Computed values

Compound, Symmetry, Functional, Result
Mn2Pt6Zn, P4_2/mnm, r2SCAN, maximum spin moment within an atomic sphere 3.99 μ_B; energy change from the most favourable altermagnetic order to the most favourable competing order -2.8 meV per magnetic atom
BaCoO2, P3_121, r2SCAN+U, maximum spin moment within an atomic sphere 2.38 μ_B
FeRhGe2, Pmc2_1, r2SCAN, maximum spin moment within an atomic sphere 2.56 μ_B; energy change from the most favourable altermagnetic order to the most favourable competing order -97 meV per magnetic atom
SrCaCo, C2/m, r2SCAN+rVV10, maximum spin moment within an atomic sphere 1.75 μ_B